Simulation summary

Crystal & Symmetry & System & Method & Result & experimental value \\
\hline
Ga7P4N3 & R3m & - & r2SCAN & calculated density 4.759 g/cm^3; mean nearest-neighbour (NN) spacing 2.104 Å; unit-cell parameter a 3.577 Å; cell parameter along the c axis 61.78 Å; mean N-site bond distance (CN = 4) 2.091 Å & - \\
HfZrO$_{4}$ & Pmmn & 2/2 superlattice & r2SCAN & calculated density 8.249 g/cm^3; mean nearest-neighbour (NN) spacing 2.067 Å; unit-cell parameter a 3.589 Å; length of lattice vector b 3.589 Å; cell parameter along the c axis 10.43 Å; mean bond length at the Zr site for 4-fold coordination 2.070 Å & - \\
4Hb-TaS$_{2}$ & - & - & r2SCAN+D3(BJ) & calculated density 7.073 g/cm^3; mean nearest-neighbour (NN) spacing 2.464 Å; unit-cell parameter a 3.341 Å; cell parameter along the c axis 23.81 Å; mean Ta-site bond distance (CN = 6) 2.464 Å & a = 3.332, c = 23.62 Å (4Hb); TaS2 (hexagonal, P63/mmc): density 6.86 g/cm³ \\
Zn$_{2}$Cd$_{2}$OTe$_{3}$ & C2 & - & HSE06 & calculated density 5.981 g/cm^3; mean nearest-neighbour (NN) spacing 2.319 Å; unit-cell parameter a 12.87 Å; length of lattice vector b 6.028 Å; cell parameter along the c axis 6.012 Å; conventional unit cell angle β 116.1 degrees & - \\